According to LDA, Cs₂NaTiCl₆ in Fm3̄m (at p = 6 GPa) (remark: doubtful: the average over energy may be far from the value at the Fermi level itself, and can even change the other way) has a DOS near E_F (about ±0.2 eV) of 0.671 states/eV per atom.
According to r2SCAN, Mg2Hg3S2Te3 in Imm2 (at 6 GPa) has a DOS near E_F (about ±0.2 eV) of 0.277 states/eV per atom.
At the HSE06 level, V₂N in P4₂/mnm shows a DOS near E_F (about ±0.2 eV) of 0.617 states/eV per atom.
According to r2SCAN, Au₂NiSn in P4/nmm has a DOS near E_F (about ±0.2 eV) of 0.510 states/eV per atom.
At the r2SCAN+SOC level, Fe₆GaIn in P4/mmm shows a DOS near E_F (about ±0.2 eV) of 0.547 states/eV per atom, a maximum site-projected spin moment of 2.673 μ_B and a largest magnitude of the atomic orbital moment μ_L of 0.055 μ_B.
At the BEEF-vdW level, Sc6Sn2C in P-3m1 (on the lattice of Sc6Sn2O) (remark: doubtful: the average over energy may be far from the value at the Fermi level itself, and can even change the other way) shows a DOS near E_F (about ±0.2 eV) of 1.249 states/eV per atom.
At the rVV10 level, CdAsI in P2₁/m (+1.5% isotropic strain within the (001) plane) shows a DOS near E_F (about ±0.2 eV) of 0.209 states/eV per atom, a strain energy per atom of 1.794 meV/atom and an average in-plane normal stress (+ tensile, − compressive) of 0.546 GPa.
In experiments on Mn3Ge (P63/mmc), the ordered moment is 2.4 μB (D0_19, for Mn, 77 K, composition Mn3.4Ge). At the r2SCAN level, D019 Mn₃Ge shows a DOS near E_F (about ±0.2 eV) of 0.724 states/eV per atom and a maximum site-projected spin moment of 3.513 μ_B.
At the rVV10 level, HfTiZr₄Sn₄ in P4/m (at the lattice parameters of HfTiZr₄Ga₄) shows a DOS near E_F (about ±0.2 eV) of 0.849 states/eV per atom.
According to BEEF-vdW, TiMo4Al in C2/m (+1.5% uniaxial strain along [001]) has a DOS near E_F (about ±0.2 eV) of 0.841 states/eV per atom.
According to HSE06, Ta₂GaC in P6₃/mmc (at p = 15 GPa) has a DOS near E_F (about ±0.2 eV) of 0.276 states/eV per atom.
At the EV93 level, Eu2Pt6Si in C2/m shows a DOS near E_F (about ±0.2 eV) of 2.054 states/eV per atom, a spin polarisation near the Fermi level of 83.41 % and a maximum site-projected spin moment of 6.387 μ_B.